DFT results

* SnBr2F2 in C2/c: r²SCAN+rVV10 modulus of rigidity (G) 4 GPa, modulus of elasticity in tension 12 GPa